Computed values

Compound	Symmetry	Case	Theory	Remark	Result
Y3BiO6	Cmc21	-	DFT (r2SCAN)	has imaginary modes	lowest phonon frequency ω_min (imaginary shown as negative) -72 cm-1; max. phonon frequency 611 cm-1; highest LO phonon frequency at Γ 609 cm-1
Ga7InO12	No. 2	at T = 600 K	DFT (r2SCAN)	-	cubic-to-harmonic force ratio in percent at classical thermal displacements 21; 4ph percentage of the scattering rate of heat-carrying modes 7
Ca2PtAlO6	P21/c	at 300 K	DFT (r2SCAN)	metallic, and in good metals electrons carry most of the heat; the lattice part leaves out scattering by electrons, so may be too high	κ_lat (a axis) 7.7 W/mK; lattice contribution to the b-axis thermal conductivity 7.9 W/mK; κ_lat (c axis) 8.7 W/mK
AlGaN2	No. 26	n-type conduction	PBEsol on HSE06 bands	-	drift mobility μ_a along a at room temperature 1000 cm²/(V s); μ_drift (∥ b, 300 K) 990 cm²/(V s); 300 K charge-carrier drift mobility parallel to the c-axis 780 cm²/(V s)
Nd3CuGeS7	P63	-	DFT (r2SCAN)	-	maximum Pockels coefficient r_max 0.94 pm/V; max. electro-optic FOM (n³r) 16.7 pm/V; max. EO figure of merit n³r/ε_r (ε_r parallel to the field) 1.00 pm/V
GeO5Y2	No. 15	at T = 300 K	DFT (r2SCAN)	-	intragranular κ_lat along the a axis (grain size 100 nm) 2.4 W/mK; κ_L along b in a single 100 nm grain 2.7 W/mK; κ_L ∥ c (within one 100 nm grain) 2.3 W/mK
Mg3ZnS4	P-43m	-	DFT (r2SCAN)	signs depend on the cell's orientation	purely electronic Pockels coefficient r41 -0.55 pm/V
Li2NiO3	No. 12	at T = 600 K	r²SCAN+U	-	median phonon mean free path for heat conduction 9.0 nm; median group speed of heat-conducting phonon modes 4.7 km/s; median τ_ph (heat carriers) 1.8 ps
Al2O5Si	No. 58	-	DFT (r2SCAN)	-	phonon free energy at 50 K 98 meV/atom; phonon free energy at 100 K 97 meV/atom; phonon free energy at 200 K 93 meV/atom; phonon free energy at 298 K 84 meV/atom; phonon free energy at 600 K 26 meV/atom; phonon free energy at 1000 K -101 meV/atom
BaMg4Si3	No. 123	hole transport	r²SCAN with spin–orbit coupling	The undoped crystal's own electrons and holes change the coefficient by 10 μV/K or more up to 10²¹ per cm³ at 300 K, up to 10²¹ at 600 K and up to 10²¹ at 900 K, and the second set's often at heavier doping and lower temperature too. Those values hang on the overlap, and on giving electrons and holes the same relaxation time. r2SCAN can close a real gap. HSE06 gives these bands no gap	Seebeck coefficient (1e+18 cm⁻³ doping, 300 K) 24 uV/K; Seebeck coefficient (1e+19 cm⁻³ doping, 300 K) 25 uV/K; Seebeck coefficient (1e+20 cm⁻³ doping, 300 K) 30 uV/K; Seebeck coefficient (1e+21 cm⁻³ doping, 300 K) 52 uV/K
CdSb2Si	No. 122	hole transport	HSE06 with spin–orbit coupling	-	Seebeck coefficient (1e+18 cm⁻³ doping, 900 K) 526 uV/K; Seebeck coefficient (1e+19 cm⁻³ doping, 900 K) 357 uV/K; Seebeck coefficient (1e+20 cm⁻³ doping, 900 K) 191 uV/K; Seebeck coefficient (1e+21 cm⁻³ doping, 900 K) 82 uV/K
BaS4SnZn	No. 43	-	r²SCAN and r²SCAN+rVV10	signs depend on the cell's orientation	purely electronic Pockels coefficient r42 -1.58 pm/V; purely electronic Pockels coefficient r23 -1.92 pm/V; purely electronic Pockels coefficient r33 1.15 pm/V; purely electronic Pockels coefficient r13 1.01 pm/V; purely electronic Pockels coefficient r51 0.94 pm/V
AsBe2P3Sn2	No. 5	at T = 600 K	DFT (r2SCAN)	-	ω at 50% κ_ph accumulation 55 cm-1; ω at 90% κ_ph accumulation 98 cm-1
BiRb2Tl	No. 11	-	r²SCAN+rVV10	-	average vibrational frequency of the rubidium atoms 63 cm-1; average vibrational frequency of the thallium atoms 54 cm-1; average vibrational frequency of the bismuth atoms 58 cm-1
Fe3O8Sr2Y	No. 123	-	r²SCAN+U	-	dω_max/dP 7.2 cm-1/GPa; mode Grüneisen parameter γ of the highest optical phonon 1.45; lowest Grüneisen parameter among modes from 50 cm-1 upward 0.52; B_0 145 GPa
Ca2NiN2	I4/mmm	at 300 K	DFT (r2SCAN)	-	cubic-to-harmonic force ratio in percent at classical thermal displacements 19; 4ph percentage of the scattering rate of heat-carrying modes 7; tunnelling contribution as a percentage of thermal conductivity 1